First-principles data

Within r2SCAN meta-GGA, a neutral Ti vacancy (site 1 of 2) in ZrTi3O8 (P-4m2) (48-atom cell, from the pure elements) is found to have a defect formation enthalpy ΔHf of 16.8 eV. A neutral hafnium vacancy (next to 6 S) in a sheet of Hf2SnS5Se (27-atom supercell, elemental reference states) was studied in r2SCAN meta-GGA, where its defect formation enthalpy ΔHf equals 7.6 eV. Within r2SCAN meta-GGA, a neutral Al interstitial in MgAl4O7 (C2/c) (48-atom cell, from the pure elements) is found to have a defect formation enthalpy ΔHf of 5.0 eV. Within DFT (PBEsol), a neutral hydrogen interstitial defect in Ba3AgSb2O9 (P-3m1) (45-atom supercell, elemental reference states) (remark: doubtful: a missing or small moment may come from starting with too little spin, or none) is found to have a defect formation enthalpy ΔHf of -1.0 eV. A neutral tellurium-on-silicon antisite defect (4-fold site) in a sheet of Si2Te3 (30-atom cell, Si-rich growth conditions) was studied in PET-OMat-S (machine-learned potential), where its defect formation enthalpy ΔHf equals 1.0 eV. A neutral palladium-on-titanium antisite defect (site 3 of 3) in Ti5Pd3 (P4/mmm) (32-atom cell, Ti-rich growth conditions) was studied in HSE06 hybrid DFT (remark: doubtful: it includes the strain energy of another functional's geometry), where its defect formation enthalpy ΔHf equals 1.8 eV. A neutral barium vacancy (9-fold site) in Ba3Ti2O6 (I4/mmm) (44-atom supercell, elemental reference states) was studied in HSE06 hybrid DFT (remark: doubtful: it includes the strain energy of another functional's geometry), where its defect formation enthalpy ΔHf equals 1.4 eV. Within r2SCAN+SOC, a neutral niobium-on-tantalum antisite defect in TiTaNbRu3 (P4mm) (24-atom supercell, elemental reference states) is found to have a defect formation enthalpy ΔHf of 0.4 eV.